Computed values

| Compound | Symmetry | Case | Theory | Remark | Result |
|---|---|---|---|---|---|
| cubic Cu | No. 225 | cleavage through a sheet of Mg on Cu sites in the (100) plane, 3.92 Mg atoms/nm² (1 per 4 primitive surface cells), charge-neutral supercell, cleaved between atomic layers 1.79 Å apart | DFT (r2SCAN) | not checked against measurements | relaxed W_sep (total for the two surfaces) 3.03 J/m^2 |
| atomic N adsorbed on bare IrO2(110) | - | coverage 0.83 per nm² | RPBE | the thin slab distorts; at best metastable, as a reacted form is lower in r2SCAN+rVV10; a bond of the surface opens | shortest N-Ir bond length between adsorbate and surface 1.90 angstrom |
| scission of Al(CH3)2BrCl* into Al(CH3)BrCl* and CH3* on Al-terminated ZrAl3 (110) in the D0₂₃ (ZrAl3-type) structure | - | - | rev-vdW-DF2 | - | aluminum-carbon distance in the activated complex (bond being broken) 2.72 angstrom; magnitude of the imaginary frequency at the transition state in the rigid-slab approximation 95 1/cm; net charge on the adsorbate at the saddle point (Bader partitioning) -0.98 e; ZPE correction to the forward barrier -0.01 eV |
| a-InGaZnO (In:Ga:Zn = 3:1:1) | - | O atom (bonded to 3 In and 1 Zn at 2.07 to 2.21 Å), no defects, quench #7 | DFT (r2SCAN) | such values missed their lab check; a learned potential made the glass | ¹⁷O quadrupolar coupling constant C_Q -3.19 MHz; electric field gradient asymmetry parameter 0.27 |
| zinc-blende SiC | - | v_{C}-P_{Si} complex, 3C polytype, charge 0, spin 1/2, about Cs symmetry, nucleus: Si with 3 C at 1.87 to 1.89 Å, with the most spin | PBEsol on HSE06 geometries | another electronic state than HSE06's | spin density integrated over the atom's Voronoi cell 0.086 electrons |
| amorphous Ga2O3 | - | Ga atom (bonded to 5 O; 3.52 Å from the defect) at an O vacancy with one H 3.0 Å away (charge -1; as H on metal; the missing O was bonded to 3 Ga; the metals nearest to the vacant site are Ga at 1.0 Å, Ga at 1.8 Å, Ga at 2.5 Å, Ga at 3.0 Å and Ga at 3.2 Å) | HSE06 on r2SCAN geometries | such values missed their lab check; a learned potential made the glass; metals trap two of the electrons; includes a lasting rearrangement of the glass | ⁷¹Ga quadrupolar coupling constant C_Q -23.1 MHz |
| strontium- and hafnium-codoped wurtzite GaN, with 12.5% and 12.5% of cation sites occupied, respectively | - | zero pressure, single Ga36Sr6Hf6N48 SQS realization, uniform (no nucleation or domain walls) switching through the layered hexagonal structure | r2SCAN+rVV10 | not checked against measurements | energy barrier to polarisation reversal, ΔEb 327.8 meV per formula unit; reaction energy of polarization switching, E_final − E_initial, without dopant rearrangement -5.7 meV per formula unit; half the switched polarization along c 118.5 μC cm⁻² |
| a-InGaZnO (In:Ga:Zn = 2:1:3) | - | O atom (bonded to 2 In and 2 Zn; to 2 In and 1 Zn without the defect; 3.34 Å from the defect) at an O vacancy holding two H (charge +2; as one H on metal and a hydroxyl; the missing O was bonded to 4 In; nearest metals In at 2.2 Å, In at 2.2 Å, In at 2.5 Å, Zn at 3.0 Å and In at 3.1 Å) | LAK on r2SCAN geometries | such values missed their lab check; a learned potential made the glass; includes a lasting rearrangement of the glass | ¹⁷O quadrupolar coupling constant C_Q -3.22 MHz |
| process 2 BiBr3(cr) → Bi2Br6(g) | - | layered crystal, C2/m, 2 formula units in the primitive cell | rev-vdW-DF2 | this method missed its lab check on differences between like compounds | ΔZPVE (solid → vapor) -1.6 kJ mol⁻¹ |
| hydroxylated α-Al2O3(0001), with 15.3 bridging OH per nm² | - | band of the antisymmetric Al-O stretch of OH bonded to three Al (mixed with the skeletal bend at Al bonded to six O; one mode per cell) at the reacting site after the step O-SiMe3* + AlMe3 → O-AlMe2* + SiMe4 (earlier: SiMe3(NMe2) binds at O-H and loses NMe2 as HNMe2), 1.4 nm² cell | r2SCAN+rVV10 | not checked against measurements; the product may have lower forms; less sure, as it couples to atoms that were held | out-of-plane IR intensity per cell 10 km/mol |
| cubic Zn4SeS3 | No. 215 | Ti_{i} center, ordered compound, μi set to the pure elements | rev-vdW-DF2 with HSE06 band edges | a lower state may be missing; not checked against measurements | formation energy (EF = Eg/2) 1.63 eV; q minimizing the formation energy E_f(q) at EF = Eg/2 above the VBM 2 e |
| a-InZnO (In:Zn = 5:1) | - | O atom (bonded to 3 In and 1 Zn; 3.51 Å from the defect) at interstitial H (charge -1; as H on metal; nearest metals In at 1.9 Å, In at 2.0 Å, Zn at 2.7 Å, In at 2.9 Å and In at 3.5 Å) | DFT (r2SCAN) | not checked against measurements; a learned potential made the glass; usually not the lowest form at this charge; includes a lasting rearrangement of the glass; without the cell's charged background, about 0.2 eV higher per unit of positive charge; with the core hole its sign may differ | O 1s binding energy shift in the initial-state approximation, relative to the O mean in the pristine film -0.02 eV; ΔEB(O 1s, initial state) with respect to the same site in the defect-free cell 0.04 eV |
| CH3CHOH adsorbed on Rh(111) precovered with 2.5 Me-amd per nm² | - | 1.57 nm² cell, Me-amd: N,N'-dimethylacetamidinate | rev-vdW-DF2 | this method missed its lab check on clean surfaces | energy of formation from CH4(g), H2O(g) and H2(g) 1.34 eV |
| HfSi2 | Cmcm | cleavage on the (110) plane, C49 structure, axes c < a < b, cut between atomic planes 0.70 Å apart, with Si outermost on both sides | RPBE on rescaled r2SCAN geometries | not checked against measurements; may be of another magnetic state | unrelaxed cleavage energy (total for both faces) 3.55 J/m^2; σ_max of the rigid traction–separation curve (estimated at the r²SCAN peak position) 23.3 GPa |
| clean bixbyite Y2O3(111) | - | reaction Y(CF3COO)3* + 3 H* (on O) → Y vacancy holding 3 H + Y(CF3COO)3(g) at a top Y atom (originally bonded to 5 O), 1.94 nm^2 surface supercell | ωB97M-V//r2SCAN+rVV10 | not checked against measurements; a state may be metastable | E_des(etch product) 6.79 eV |
| orthorhombic MoN | No. 62 | migration of the Na interstitial, b < c < a | DFT (r2SCAN) | not checked against measurements; the perfect host can distort, which makes this less sure | diffusion barrier along [010] 1.53 eV; barrier to long-range 3D migration 1.99 eV; solution energy at the highest saddle point, relative to bulk Na 9.70 eV; true interstitial energy above the ground-state configuration on a host lattice site 0.35 eV; migration barrier for purely interstitial diffusion, without occupying a host lattice site 1.18 eV |
| 3C-SiC crystal (F-43m) with 1.5×10²¹ selenium atoms per cubic centimeter incorporated on 3.12% of its carbon sites | - | periodically repeated neutral dopants, lattice constants fixed at the undoped r2SCAN values, no SOC | HSE06 on r2SCAN geometries | this method missed its lab check | Drude effective mass of the dopant-free host with as many conduction electrons, modelled with rigid bands 0.402 m0; unscreened plasma frequency ħω_p (rigid-band model of the undoped host, same electron density) 3.22 eV |
| amorphous In-Ga-Zn oxide (In:Ga:Zn = 2:3:1) | - | O atom (bonded to 2 Ga and 1 Zn at 1.85 to 2.01 Å), defect-free, quenched sample 5 | HSE06 on r2SCAN geometries | such values missed their lab check; a learned potential made the glass | ¹⁷O quadrupolar coupling constant C_Q 6.26 MHz |
| tetragonal Ta | No. 136 | H_{i} center, most stable position, H coordination: 4 Ta, H source: H2(g) | DFT (r2SCAN) | - | solution energy without ZPE correction -0.64 eV; ZPE-corrected solution energy -0.55 eV |
| hydroxylated anatase TiO2(001), with 4.7 terminal OH per nm² | - | C atom (in C2H5O; bonded to 2 H, O and C) of the adsorbed product of the step OH* + EtOH → OEt* + H2O, coverage 0.78 per nm² | HSE06 ΔSCF on r2SCAN+rVV10 geometries | the real surface's full reconstruction is left out; the product may have lower forms | C 1s binding energy (referenced to the vacuum level of the adsorbate-free surface, calibrated to one measured line) 291.77 eV |
| surface-hydroxylated m-HfO2(-111) (2.3 OH_t and 2.3 OH_br per nm²) | - | O atom (in C6H14O2Ti; bonded to C and Ti) of the adsorbed product of the step O-H* + O-Ti(OiPr)3* → (O)2Ti(OiPr)2* + iPrOH (earlier: Ti(OiPr)4 binds at O-H and loses OiPr as iPrOH), adsorbate coverage of 0.76 per nm² | HSE06 ΔSCF on r2SCAN+rVV10 geometries | its lab check passed, but had no case like this; the product may have lower forms | O 1s binding energy (referenced to the vacuum level of the adsorbate-free surface, calibrated to one measured line) 536.22 eV; O 1s chemical shift referenced to the substrate's own O 1s line 1.03 eV |
| otherwise clean Si0.25Ge0.75(001)-2×1 | - | band of the Si-H stretch of SiH bonded to three Ge (one mode per cell) at the reacting site before the step H* + H* → H2(g) (at neighbouring atoms of two dimers in one row (Si-H and Si-H)), supercell cross-section 2.5 nm² | DFT (PBEsol) | not checked against measurements | out-of-plane IR intensity per cell 14 km/mol |
| the aqueous cleavage of the Ge-Ge bond of GeH2(GeH3)-GeH3 (a cluster model of germanium) by F⁻ | - | 1 further explicit water, etchant at 1 mol/L, direct path with no adduct | ωB97M-V/C-PCM//B3LYP-D4 | this method missed its lab check; the change with temperature is unreliable; with so few waters the barrier may be far off; ωB97M-V's barriers for Ge and SiGe are far above those from measured etch rates | common logarithm of the transition-state theory (TST) rate per bond per second in 1 molar etchant at 80 °C -4.8 |
| otherwise clean 2×1 surface of fully strained Si0.5Ge0.5(001) on Si, in-plane strain −2.0% | - | reaction PH* → P* + H* (decomposition of an adsorbed fragment; the group's H moves to a surface Si atom that is two bonds from its site) bridging the two atoms of one dimer (Si and Si), periodic surface cell, 2.36 nm² | transition-state theory on rev-vdW-DF2//r2SCAN+rVV10 | r2SCAN+rVV10 missed its lab check on barriers; one random arrangement of the alloy | log10 of the rate coefficient for crossing the barrier, in s⁻¹, at 400 °C 7.4; log10 of the rate coefficient for crossing the barrier, in s⁻¹, at 600 °C 8.7; log10 of the rate coefficient for crossing the barrier, in s⁻¹, at 800 °C 9.5; log10 of the rate coefficient for crossing the barrier, in s⁻¹, at 1000 °C 10.0 |
| wurtzite ZnO with Li on 8.33% of the cation sites and B on 8.33% of the cation sites | - | stress-free, one quasi-random Zn40Li4B4O48 cell, lowest unconstrained path found for polarization reversal in 48 formula units | HSE06 on r2SCAN+rVV10 geometries | not checked against measurements | energy barrier to polarisation reversal, ΔEb 56.0 meV per formula unit |
| aqueous-phase deprotonation step [Zr(C2H3O2)2(OH)2(H2O)] → [Zr(C2H3O2)2(OH)3]⁻ + H⁺ | - | ligand, in any protonation state: acetate | ωB97M-V/SMD//B3LYP-D4 with 12 explicit outer waters plus a DLPNO-CCSD(T) correction found without them | the same calculation in ωB97M-V/SMD missed its lab check; the method's mean absolute error on like measurements is 1.9 log units | acidity constant pK_a at 25 °C 5.1 |
| gaseous SnH3I | - | name: trihydridoiodotin | binary-encounter-Bethe (BEB) theory on Hartree-Fock orbitals with an ωB97M-V threshold | this method missed its lab check | maximum total electron-impact ionization cross section 10.9 Å² |
| germanium (110), monolayer hydrogen-terminated (one H per top Ge atom), after 0.7 H per nm² are replaced by chlorine | - | 1.36 nm^2 surface supercell | r2SCAN+rVV10 | this method missed its lab check on level shifts | shift of the vacuum level from the unmodified surface, relative to the potential deep in the slab 0.24 eV |
| unmodified TiN (100) surface | - | ordered monolayer of the carboxylic acid C7H5F9O2 (R-COOH → RCOO* + ½ H2, R = 1H,1H,2H,2H-perfluorohexyl), Γ = 3.74 molecules nm⁻², 2/cell | rev-vdW-DF2 | - | N_gauche in the tails 0 per cell; average number of bonds to the surface 2 per molecule; average distance from the adsorbate's O to the surface Ti atoms it is bonded to 2.08 angstrom |
| V_O near the GeO2/Ge(001) interface, model 2 | - | 1.5 Å into the Ge from interface 1, total charge 0, reaction: Ge-Ge + H2O → Ge-OH + H-Ge | hybrid DFT (HSE06) | one path at one site in one model; not checked against measurements | initial-state energy, EIS, with the lone neutral site and H2O in the gas phase as the energy zero -0.22 eV; apparent activation energy relative to the separated neutral site and gas-phase H2O 1.96 eV |
| surface reaction CH3OH(ads) → CH3(ads) + OH(ads) on CO-covered Mo(110) (7.1 CO per nm²) | - | cell cross-section 1.12 nm^2 | optB88-vdW//rev-vdW-DF2 | not checked against measurements | ΔEr (each adsorbed species calculated separately) -1.41 eV |
| cubic W | No. 223 | A15 structure, uniaxial tension along [111], all other stress components relaxed | DFT (r2SCAN) | - | [1-10] lateral strain at a longitudinal tensile strain of 1% -0.3 %; [1-10] lateral strain at a longitudinal tensile strain of 2.5% -0.8 %; [1-10] lateral strain at a longitudinal tensile strain of 5% -1.6 %; [1-10] lateral strain at a longitudinal tensile strain of 7.5% -2.4 %; [1-10] lateral strain at a longitudinal tensile strain of 10% -3.1 %; [1-10] lateral strain at a longitudinal tensile strain of 12.5% -3.8 % |